Simulation summary

the aqueous cleavage of the Si-O bond of Si(C6H5)(OH)2-OSiH3 (a cluster model of a low-k film or a silane's monolayer) by OH⁻, 3 further explicit waters, etchant at 1 mol/L, associative path | ωB97M-V/SMD//B3LYP-D4 (remark: this method missed its lab check) | reactant-complex free energy at 25 °C, referenced to the free reactants: -12.1 kJ/mol | ΔG of TS1 for Si-O bond formation at 25 °C with respect to the separate reactants: 31.0 kJ/mol | relative Gibbs energy of the intermediate adduct (25 °C, separated reactants taken as zero): 8.0 kJ/mol | Gibbs free energy of TS2 (Si–O bond cleavage) relative to the separated reactants at 25 °C: 28.8 kJ/mol | ΔG of the product complex vs. separated reactants (25 °C): -13.4 kJ/mol
GaAlSb2 (space group P-4m2), calcium-on-gallium substitution (Ca_{Ga}), ordered alloy, elemental reference states for all atomic chemical potentials | HSE06 (remark: not checked against measurements) | formation energy (E_F = E_g/2): 0.25 eV | q minimizing the formation energy E_f(q) at E_F = E_g/2 above the VBM: -1 e | E_f(q = 0, E_F = E_VBM): 0.77 eV | E_f(q = -1, E_F = E_VBM): 0.80 eV
the aqueous cleavage of the In-O bond of In(OH)2(H2O)-OSi(OH)3 (a cluster model of a silicate of In) by HF with H3O⁺, 3 further explicit waters, etchant at 1 mol/L, its parts already together, a path on which the metal first binds the new group | ωB97M-V/SMD//B3LYP-D4 (remark: this method missed its lab check; includes the metal's uptake of water; the metal may hold too few waters; forms with a further bridge, which can be much lower, were left out) | reactant-complex free energy at 25 °C, referenced to the free reactants: -100.7 kJ/mol | ΔG of TS1 for In-F bond formation at 25 °C with respect to the separate reactants: -81.5 kJ/mol | relative Gibbs energy of intermediate 1 (bond intact, new group other than H2O on the metal center, 25 °C, separated reactants = 0): -110.6 kJ/mol | free energy at 25 °C of the second activated complex (2 hydrogen transfers) relative to the sum of the individual reactant free energies: -84.4 kJ/mol | G_rel of intermediate 2 after coordination of a new non-water ligand to the metal and before bond cleavage (25 °C, reference: separated reactants): -90.1 kJ/mol | Gibbs free energy change from the isolated reactants to transition state 3 (indium–oxygen bond scission) at 25 °C: -71.8 kJ/mol
beta-gallium oxide, complex of an iron-on-gallium substitution and the hydrogen interstitial (Fe_{Ga}–H_{i}), charge 0, spin 2, on the Ga site with 6 O at a mean 2.00 Å, about C1 symmetry, nucleus: O with 2 Ga at 1.80 to 1.89 Å and 1 Fe at 2.06 Å, 2.06 Å from the atom with the most spin | HSE06 | smallest-magnitude principal value of the ¹⁷O hyperfine tensor: -8.48 MHz | intermediate-magnitude principal value of the ¹⁷O hyperfine tensor: -10.6 MHz | oxygen-17 hyperfine interaction tensor eigenvalue farthest from zero: -14.8 MHz | core-polarization contribution to the ¹⁷O isotropic hyperfine coupling constant: 1.28 MHz
amorphous In-Zn oxide (In:Zn = 1:3), metal with a share of the trapped electrons at interstitial H (charge -1; with two electrons trapped on metals) | HSE06 ΔSCF on r²SCAN geometries (remark: not checked against measurements; a learned potential made the glass; without the cell's charged background, about 0.2 eV higher per unit of positive charge; most sites may ionize in a larger cell; most sites include a lasting rearrangement of the glass; most sites are probably less stable than at charge +1) | ΔE_B(In 3d) relative to the In average in the defect-free film (mean of 25 sites where the atom is In): -0.64 eV | lower end of the range of In 3d binding-energy shifts ΔE_b at 25 In sites (zero at the In mean of the film without defects): -1.14 eV | XPS binding-energy shift of In 3d from the indium average in the defect-free film (highest value among 25 sites where the probed atom is In): -0.23 eV | average In 3d chemical shift for indium bonded to 3 O (7 sites, relative to the mean indium binding energy in the defect-free film): -0.67 eV | average In 3d chemical shift for indium bonded to 4 O (15 sites, relative to the mean indium binding energy in the defect-free film): -0.65 eV | average In 3d chemical shift for indium bonded to 5 O (3 sites, relative to the mean indium binding energy in the defect-free film): -0.47 eV
amorphous ternary oxide containing indium and gallium in a mole ratio of 3 to 1, O atom (bonded to 3 In; 3.73 Å from the defect) at interstitial H (charge -1; as H on metal; nearest metals In at 1.8 Å, In at 1.9 Å, Ga at 2.8 Å, In at 3.1 Å and In at 3.4 Å) | r2SCAN (remark: such values missed their lab check; a learned potential made the glass; usually not the lowest form at this charge) | C_Q (e²qQ/h) of ¹⁷O: 5.26 MHz | EFG tensor asymmetry: 0.43
an O vacancy near the interface of amorphous SiO2 on monolayer MoS2, 5.5 Å into the amorphous SiO2 from interface 2, at a site bonded to 2 Si, Fermi level at the VBM of monolayer MoS2, against O2 molecules | HSE06+D3(BJ) (remark: one site in one model; not checked against measurements) | E^f (q = +1): 7.03 eV | E^f (q = 0): 5.25 eV
2H-MoTe2 (P63/mmc) with W on 4.17% of the Mo sites (5.4×10²⁰ cm⁻³), bulk layered crystal, periodic array of neutral dopants, at the undoped r2SCAN+rVV10 lattice, no spin-orbit coupling | HSE06 on r²SCAN+rVV10 geometries (remark: not checked against measurements) | doped-to-undoped conduction band velocity ratio at the filling level for one electron per dopant, corrected for supercell band folding: 1 | retained spectral weight (unfolded conduction band, at the level for 1 electron/dopant): 99 % | W-projected weight of the conduction band at the E_F expected for one electron per dopant: 1.8 % | conduction-band character from the original atom on the dopant site before substitution, at the one-electron-per-dopant Fermi level: 3.1 %
COOH adsorbed on Ir(211) precovered with 9.1 CO per nm², 1.09 nm² cell | optB88-vdW//rev-vdW-DF2 (remark: the same calculation in rev-vdW-DF2 missed its lab check on clean surfaces) | energy of formation from H2O(g), CH4(g) and H2(g): 1.32 eV | ΔΔE_ads vs. clean surface (positive = weaker binding): 0.77 eV
gaseous HfCp(OMe), name: (cyclopentadienyl)(methoxo)hafnium | G0W0@ωB97X-D3(BJ)//ωB97X-D3(BJ) (remark: not checked against measurements; spin-contaminated) | ionisation energy of occupied level 13, counted from the highest, degenerate levels grouped: 29.8 eV
bare Co(0001), ordered monolayer of the carboxylic acid C11H5F17O2 (R-COOH → RCOO* + ½ H2, R = 1H,1H,2H,2H-perfluorodecyl), 3.17 molecules per nm², 1 per cell | rev-vdW-DF2 (remark: this kind of calculation missed its lab check; such changes were mostly too negative) | change in work function after coating (Δφ): 0.48 eV
zinc-blende InP (space group F-43m), C on P's site next to Sn on In's site, charge 0, atom: In with 1 C at 2.27 Å and 3 P at 2.59 to 2.60 Å, 2.3 Å from the defect | r²SCAN ΔSCF (remark: such values missed their lab check, which had only other elements; one k-point can split like atoms by about 0.3 eV) | In 3d core-level shift relative to the perfect crystal: -0.13 eV | In 3d initial-state CLS vs. defect-free bulk: -0.16 eV | final-state term of the In 3d CLS (referenced to the defect-free bulk): 0.03 eV
gas-phase protolysis Pt(CH3)2(cod) + H2O2 → Pt(CH3)(OOH)(cod) + CH4, cod: 1,5-cyclooctadiene | ωB97X-D3(BJ) | length of the newly formed Pt–O bond in the first product: 1.98 Å | Pt–O Mayer bond order in the first product (new bond): 0.72 | Hirshfeld charge q(Pt) in the first product: 0.43 e | interatomic distance R(H-C) of the newly created bond in the second product: 1.10 Å | Mayer bond order of the new H-C bond in the second product: 1.00
CH4 on GaN(10-10) with full OH coverage of the top Ga atoms and full H coverage of the top N atoms (one per atom), molecularly adsorbed at 1.01 per nm² | rev-vdW-DF2//r²SCAN+rVV10 (remark: not checked against measurements) | energy of adsorption, negative when adsorption is favorable: -0.15 eV
amorphous-phase InGaZnO4, O atom (bonded to 1 In, 1 Ga and 1 Zn; 1.76 Å from the defect) at interstitial H (charge +1; as a hydroxyl; nearest metals Ga at 2.3 Å, In at 2.5 Å, Zn at 2.5 Å, In at 2.8 Å and In at 3.4 Å) | r2SCAN (remark: not checked against measurements; a learned potential made the glass; includes a lasting rearrangement of the glass; without the cell's charged background, about 0.2 eV higher per unit of positive charge; with the core hole its sign may differ) | initial-state O 1s core-level binding energy shift relative to the O average in the defect-free film: -0.17 eV | initial-state O 1s core-level binding energy shift relative to the same atom in the defect-free structure: -0.02 eV
Ca-doped monoclinic ZrO2 (P21/c) with Ca on 6.25% of cation sites and charge-compensating vacancies on 3.12% of O sites, epitaxially strained to the (001) plane of the polar phase at 0% biaxial strain, in its own lowest-energy orientation, single Zr30Ca2O62 SQS | HSE06 on r²SCAN+rVV10 geometries (remark: not checked against measurements; the polar phase is strongly distorted) | energy relative to the polar orthorhombic Pca2_1 film: -38.8 meV per formula unit
hafnium disilicide (space group Cmcm), free-standing wire, 1.3 nm across and running along [100],, modeled as a periodic Hf10Si20 cell of 30 atoms | PBEsol on rescaled r²SCAN geometries (remark: this method missed its lab check on elements' work functions; partly reconstructed from the ideal cut) | electron work function: 4.37 eV
diffusion of the Si self-interstitial along the Σ5 (310)[001] symmetric tilt grain boundary in fluorite CoSi2 | RPBE (remark: not checked against measurements; the defect's lowest form includes an antisite, and might come apart; a path might leave an antisite behind) | migration activation energy E_a,m parallel to [001]: 1.21 eV
rutile tin dioxide, iron-on-tin substitution (Fe_{Sn}), total spin moment of 4 μB in the 0 charge state and 5 μB in the -1 charge state | HISS (remark: such barriers missed their lab check, and real ones can be far lower) | classical barrier for electron capture at charge state 0 (configuration-coordinate diagram): 0.54 eV | ΔE_b for e⁻ capture (Marcus), initial charge state 0: 0.98 eV | E_b (Marcus), hole capture, q = -1: 0.00 eV
amorphous Si3N4 terminated with 4.3 F atoms and 4.3 NH groups per nm², etch step H(g) → H (on the site's neighbour N), with none of the surface's bonds parted (the first reaction of H• near the Si-N back bond (to *NH) of (*N)2(*NH)SiF), near the site: one N that starts bonded to H at 1.01, Si at 1.69 and Si at 1.71 Å, 1.16 nm² cell | HSE06-D3(BJ)//r²SCAN+rVV10 with a ωB97M-V cluster correction (remark: not checked against measurements; one patch of a glass that a learned potential made; one site of one small amorphous model; the surface is metastable, as it has a lower form) | initial-state adsorption energy E_ad (negative for binding): 0.02 eV
P on Si's site with added H near the interface of nitrided SiO2 on 4H-SiC(11-20), 2.2 Å into the 4H-SiC from interface 1 | HISS (remark: one site in one model; its depth differs with its charge; not checked against measurements) | binding energy E_b referenced to an isolated H atom, positive for a bound state, with the defect charge unchanged at +1: 0.62 eV | energy released on capture of an isolated hydrogen atom from vacuum (E_F − E_V = 0 in 4H-SiC): 3.61 eV | binding energy with respect to free atomic hydrogen for a mid-gap Fermi level in 4H-SiC (positive means favourable): 1.78 eV | energy released on binding a free H atom with the Fermi level at the bottom of the 4H-SiC conduction band: 2.18 eV
gaseous Sb(NMe2)2, name: bis(dimethylamido)antimony | G0W0@ωB97X-D3(BJ)//ωB97X-D3(BJ) (remark: not checked against measurements) | ionisation energy of occupied level 7, counted from the highest, degenerate levels grouped: 10.7 eV | ionisation energy of occupied level 8, counted from the highest, degenerate levels grouped: 11.6 eV | ionisation energy of occupied level 9, counted from the highest, degenerate levels grouped: 13.0 eV | ionisation energy of occupied level 10, counted from the highest, degenerate levels grouped: 13.7 eV | ionisation energy of occupied level 11, counted from the highest, degenerate levels grouped: 14.1 eV | ionisation energy of occupied level 12, counted from the highest, degenerate levels grouped: 14.8 eV
bare TiN(100), C atom (in C4H10Al; bonded to 2 H, C and Al; one of 2 alike) of the adsorbed product of the step AlEt3 → AlEt2* + Et*, coverage 0.86 per nm² | r²SCAN ΔSCF on r²SCAN+rVV10 geometries (remark: its lab check passed, but had no case like this; the product may have lower forms) | C 1s core-level binding energy (CLBE, Fermi-level reference, aligned to one measured peak): 284.37 eV
2H-molybdenum diselenide (space group P63/mmc), argon interstitial (Ar_{i}) | r²SCAN+rVV10 with HSE06 band edges (remark: a lower state may be missing) | single stable charge state of the dopant: 0.00 e